First-principles data

formula & space group & system & functional & remark & result \\
\hline
Mo3Al & Immm & - & GGA-PBEsol & - & D(E) averaged from about 0.2 eV below to about 0.2 eV above E$_F$ 0.746 states/eV per atom; average Fermi velocity 3.801 10⁵ m/s \\
cubic zirconium nitride & - & - & WC & - & D(E) averaged from about 0.2 eV below to about 0.2 eV above E$_F$ 0.329 states/eV per atom; average Fermi velocity 10.29 10⁵ m/s \\
BaSrRuO4 & I4mm & (100) surface, 3.9 Å film & GGA-PBEsol & - & D(E) averaged from about 0.2 eV below to about 0.2 eV above E$_F$ 0.700 states/eV per atom \\
PtPdMg$_2$(010) slab & C2/m, monoclinic & t$_{film}$ = 7.5 Å & r²SCAN & - & D(E) averaged from about 0.2 eV below to about 0.2 eV above E$_F$ 0.377 states/eV per atom \\
hexagonal close-packed sodium(0001) slab & - & t$_{film}$ = 12.4 Å & PBEsol+D3(BJ) & - & D(E) averaged from about 0.2 eV below to about 0.2 eV above E$_F$ 0.480 states/eV per atom \\
PtCuSn2 & P-3m1 & (11-20) surface, 8.2 Å film & GGA-PBE & - & D(E) averaged from about 0.2 eV below to about 0.2 eV above E$_F$ 0.526 states/eV per atom \\
BiTaSe$_4$ & Cm, monoclinic & two-dimensional (2D) nanosheet, number of layers: 2 & DFT-LDA & - & D(E) averaged from about 0.2 eV below to about 0.2 eV above E$_F$ 0.274 states/eV per atom \\
Ti3SeS2 & Cm & (010) surface, 4.9 Å film & GGA-PBEsol & - & D(E) averaged from about 0.2 eV below to about 0.2 eV above E$_F$ 0.924 states/eV per atom \\
tetragonal BaFe2As2 & I4/mmm & (100) surface, 9.8 Å film & GGA-PBEsol & doubtful & D(E) averaged from about 0.2 eV below to about 0.2 eV above E$_F$ 1.084 states/eV per atom \\
B20 nickel monosilicide(001) slab & - & t$_{film}$ = 8.9 Å & GGA-PBEsol & - & D(E) averaged from about 0.2 eV below to about 0.2 eV above E$_F$ 0.328 states/eV per atom \\
rutile vanadium dioxide & P4$_2$/mnm, tetragonal & - & GGA-PBEsol & - & D(E) averaged from about 0.2 eV below to about 0.2 eV above E$_F$ 0.498 states/eV per atom; spin polarisation in the vicinity of the Fermi level 86.75 %; largest atomic spin magnetic moment 1.001 Bohr magnetons \\
B2 MgLa(110) slab & Pm-3m, cubic & t$_{film}$ = 11.2 Å & GGA-PBE & - & D(E) averaged from about 0.2 eV below to about 0.2 eV above E$_F$ 1.150 states/eV per atom \\
Pt2NiCuAl5 & P3m1 & (11-20) surface, 6.1 Å film & GGA-PBE & - & D(E) averaged from about 0.2 eV below to about 0.2 eV above E$_F$ 0.518 states/eV per atom \\
W4Mo & - & (100) film, about 13 Å thick ({211} on the underlying cubic axes) & GGA-PBEsol & - & D(E) averaged from about 0.2 eV below to about 0.2 eV above E$_F$ 0.724 states/eV per atom \\
HfTiSi2 & P21/m & (010) surface, 5.5 Å film & GGA-PBEsol & - & D(E) averaged from about 0.2 eV below to about 0.2 eV above E$_F$ 0.517 states/eV per atom \\
disilicon carbide(010) slab & C222$_1$, orthorhombic & t$_{film}$ = 11.0 Å & GGA-PBE & doubtful: the cells may differ in a second way, such as a distortion that only some of them made, so their differences needn't come from the stated change & D(E) averaged from about 0.2 eV below to about 0.2 eV above E$_F$ 0.230 states/eV per atom \\
Zr$_2$SiGe(010) slab & Pmn2$_1$, orthorhombic & t$_{film}$ = 21.0 Å & optB88-vdW & - & D(E) averaged from about 0.2 eV below to about 0.2 eV above E$_F$ 0.420 states/eV per atom \\
B2 NiMn(110) slab & - & t$_{film}$ = 12.2 Å & GGA-PBE & - & D(E) averaged from about 0.2 eV below to about 0.2 eV above E$_F$ 0.620 states/eV per atom; spin polarisation in the vicinity of the Fermi level -32.47 %; largest atomic spin magnetic moment 3.569 Bohr magnetons \\
ReSSe & P-3m1 & sheet, 3 layers & optB88-vdW & - & D(E) averaged from about 0.2 eV below to about 0.2 eV above E$_F$ 0.704 states/eV per atom \\
NiCuAl(110) slab & I4mm, tetragonal & t$_{film}$ = 12.3 Å & GGA-PBEsol & - & D(E) averaged from about 0.2 eV below to about 0.2 eV above E$_F$ 0.449 states/eV per atom \\
CoAl$_2$(11-20) slab & P-3m1, trigonal & t$_{film}$ = 6.9 Å & r²SCAN & - & D(E) averaged from about 0.2 eV below to about 0.2 eV above E$_F$ 0.586 states/eV per atom; spin polarisation in the vicinity of the Fermi level -25.06 %; largest atomic spin magnetic moment 1.523 Bohr magnetons \\
NiCo$_2$Si$_6$(100) slab & Immm, orthorhombic & t$_{film}$ = 5.7 Å & DFT-LDA & - & D(E) averaged from about 0.2 eV below to about 0.2 eV above E$_F$ 0.480 states/eV per atom \\
TaW$_2$(001) slab & Fmmm, orthorhombic & t$_{film}$ = 6.8 Å & GGA-PBEsol & - & D(E) averaged from about 0.2 eV below to about 0.2 eV above E$_F$ 0.924 states/eV per atom \\
Mn$_3$Ir(0001) slab & P6$_3$/mmc, hexagonal & t$_{film}$ = 8.0 Å & GGA-PBE & doubtful & D(E) averaged from about 0.2 eV below to about 0.2 eV above E$_F$ 1.220 states/eV per atom \\